Calculated properties

Cd2 S1 Te2 Zn1 (Cm, no. 8), (010) facet, slab thickness = 4.4 Å by PET-OMAD-S (machine-learned potential) -> surface energy 0.3 J/m2
hexagonal lanthanum oxysulfide (P-3m1, no. 164), (10-11) facet, slab thickness = 9.3 Å by PBEsol+D3(BJ) (remark: doubtful: it includes the strain energy of another functional's geometry) -> surface energy 1.0 J/m2
Hg2 Mg3 S4 Se1 (R3m, no. 160), (11-20) facet, slab thickness = 8.2 Å by PET-OMat-S (machine-learned potential) -> surface energy 0.3 J/m2
GaAlN2 (P-4m2), (100) surface, 14.1 Å film by SevenNet-0 (machine-learned potential) -> surface energy 1.9 J/m2
SiO<sub>2</sub> (silica) (I-4, no. 82), (110) facet, slab thickness = 18.8 Å by PBEsol (remark: doubtful: it includes the strain energy of another functional's geometry) -> surface energy 1.7 J/m2 [experiment: SiO2 (amorphous): mean surface energy = 0.26 J/m² (siloxane (Si-O-Si) surface)]
tetragonal hafnium oxide, (100) facet, slab thickness = 5.3 Å by PBE (remark: doubtful: it includes the strain energy of another functional's geometry) -> surface energy 1.7 J/m2
AlB2-type vanadium diboride, (11-20) facet, slab thickness = 6.0 Å by r²SCAN (remark: doubtful: it includes the strain energy of another functional's geometry) -> surface energy 3.3 J/m2
Al<sub>2</sub>O<sub>3</sub> (alumina) (R3m, no. 160), (11-20) facet, slab thickness = 9.0 Å by LDA (remark: doubtful: it includes the strain energy of another functional's geometry) -> surface energy 1.9 J/m2 [experiment: Al2O3 (phase not stated): mean surface energy = 0.905 J/m² (polycrystal)]